Task: estimate the rev-vdW-DF2 result for the reaction Ir(CO)* → Ir* + CO* on Al/Ir-terminated IrAl(110) precovered with 6.8 Al(CH3) per nm² (1.02 nm² cell) (remark: the barrier may be too high, as the path starts above the reactants' lowest state).
Answer: stretched Ir-C bond length in the TS geometry (bond breaking) 2.54 Å, transition-state imaginary-mode wavenumber with immobile slab atoms, sign dropped 74 cm⁻¹, q_ads(TS), net Bader charge -3.11 e and E_ZPE(TS) − E_ZPE(IS) -0.04 eV